Simulation summary

C6H6Te6 [P21/c] by optPBE-vdW -> calculated minimum direct band gap 1.871 eV
RuNiCu5Al [Pmm2], at 8 GPa by DFT-LDA -> DOS near EF (about ±0.2 eV) 0.735 states/eV per atom
cesium iridium sulfide (CsIrS2) [P63/mmc] by BEEF-vdW -> calculated band-gap energy 1.27 eV
Ba2Mg2AsSbF2 [P4mm] by PET-MAD-S 1.6 (machine-learned potential) (remark: without LO-TO splitting) -> maximum zone-center phonon frequency (no LO-TO splitting) 305 cm-1
magnesium orthogermanate [I4/mmm] by DD-RSH-CAM -> calculated minimum direct band gap 6.554 eV, median photon energy hν for optical transitions 14.31 eV; vs observed: Mg2GeO4 (spinel, Fd-3m): optical gap 5.1 eV (film, spectroscopic ellipsometry)
Cd2FeHgTe4 [Pmm2], +1.5% uniaxial strain along [010] by HSE06 hybrid DFT -> calculated band-gap energy 1.45 eV
KNbI5Cl [P1] by DFT (PBEsol) -> crystal density 4.287 g cm⁻³, mean nearest-neighbour (NN) spacing 2.696 Å, lattice parameter a 7.017 Å, unit-cell parameter b 7.336 Å, unit-cell parameter c 7.517 Å, average K-site bond length (11 nearest neighbors) 3.775 Å
Pb4Cd2Se5Te [P-3m1] by PET-OMat-S (machine-learned potential) -> compression modulus 47 GPa
AuInSTe [R3m] by HSE06 hybrid DFT -> heat of formation -0.25 eV per atom
Pt-Cu-Au compound Pt2Cu3Au3 [Pm], Pm order with 43% unlike pairs by EAM (force field) -> compression modulus 167 GPa
Nb3In [Pm-3n] by DFT-LDA -> DOS near EF (about ±0.2 eV) 1.619 states/eV per atom
chromium gold selenide (Cr2AuSe4) [Fd-3m], spins parallel by r2SCAN meta-GGA -> net magnetic moment μ 0.78 Bohr magnetons per atom
In4Al3P4As3 [R3m], at 1 GPa by r2SCAN meta-GGA -> average electron effective mass 0.11 m₀
V-Ni compound V3Ni4 [I4/mmm] by DFT (PBEsol) -> heat of formation -0.19 eV per atom
tantalum manganese germanide (TaMnGe) [P-62m] by mBEEF (remark: doubtful: it includes the strain energy of another functional's geometry) -> heat of formation -0.24 eV per atom
Cu2SiSe4 [I-42m] by SevenNet-0 (machine-learned potential) -> heat of formation -0.25 eV per atom